{"compound": "AlScO3", "space_group": "Cm, monoclinic", "system": "ε = -2.4% along [100], all other strain components zero", "method": "rigid-ion Morse (force field)", "strain energy E_s [meV atom⁻¹]": 4.468, "uniaxial normal stress (compression negative) [GPa]": -5.774}
{"compound": "SnTiBa2O6", "space_group": "Pmm2, orthorhombic", "system": "+2% isotropic strain within the (001) plane", "method": "CHGNet 0.3.0+D3(BJ) (machine-learned potential)", "strain energy E_s [meV atom⁻¹]": 9.009, "mean in-plane normal stress in the tension-positive convention [GPa]": 4.990}
{"compound": "NbTa2Si6", "space_group": "C222, orthorhombic", "system": "-1.5% biaxial strain in (001), no Poisson relaxation", "method": "CHGNet 0.3.0 (machine-learned potential)", "strain energy E_s [meV atom⁻¹]": 6.669, "mean in-plane normal stress in the tension-positive convention [GPa]": -4.686}
{"compound": "Mo4S4SeTe3", "space_group": "Pm, monoclinic", "system": "+1% isotropic strain within the (001) plane", "method": "PET-OMat-S+D3(BJ) (machine-learned potential)", "strain energy E_s [meV atom⁻¹]": 2.626, "mean in-plane normal stress in the tension-positive convention [GPa]": 1.987}
{"compound": "SnZr3Ba4O12", "space_group": "P4/mmm, tetragonal", "system": "+1% isotropic strain within the (001) plane", "method": "r2SCAN", "strain energy E_s [meV atom⁻¹]": 3.096, "mean in-plane normal stress in the tension-positive convention [GPa]": 3.306}
{"compound": "MnFeNi2", "space_group": "Imm2", "system": "+1.5% biaxial strain in the (001) plane", "method": "MACE-MPA-0 (machine-learned potential)", "strain energy E_s [meV atom⁻¹]": 4.049, "mean in-plane normal stress in the tension-positive convention [GPa]": 3.527}
{"compound": "PbZrO3", "space_group": "Amm2", "system": "+2% biaxial strain in the (001) plane", "method": "MACE-MPA-0 (machine-learned potential)", "strain energy E_s [meV atom⁻¹]": 9.078, "mean in-plane normal stress in the tension-positive convention [GPa]": 4.685}
{"compound": "Co3NiGeSi3", "space_group": "R3", "system": "+2% biaxial strain in the (0001) plane", "method": "GFN1-xTB (tight binding)", "strain energy E_s [meV atom⁻¹]": 6.297, "mean in-plane normal stress in the tension-positive convention [GPa]": 3.973}
{"compound": "V2CaO6", "space_group": "C2/m, monoclinic", "system": "uniaxially strained by -0.5% along [001]", "method": "SevenNet-l3i5 (machine-learned potential)", "strain energy E_s [meV atom⁻¹]": 0.066, "uniaxial normal stress (compression negative) [GPa]": -0.256}
{"compound": "Pb2SnSiGe4", "space_group": "Amm2, orthorhombic", "system": "+1.5% biaxial strain in (010), no Poisson relaxation", "method": "r2SCAN", "strain energy E_s [meV atom⁻¹]": 4.671, "mean in-plane normal stress in the tension-positive convention [GPa]": 1.734}
{"compound": "HfGeSi4N8", "space_group": "R3m, rhombohedral", "system": "-2% isotropic strain within the (10-10) plane", "method": "PET-OMAD-S (machine-learned potential)", "strain energy E_s [meV atom⁻¹]": 13.70, "mean in-plane normal stress in the tension-positive convention [GPa]": -12.00}
{"compound": "SnSi7C8", "space_group": "R3m, rhombohedral", "system": "uniaxially strained by +2% along [11-20]", "method": "PET-OMAD-S (machine-learned potential)", "strain energy E_s [meV atom⁻¹]": 5.096, "uniaxial normal stress (compression negative) [GPa]": 7.391}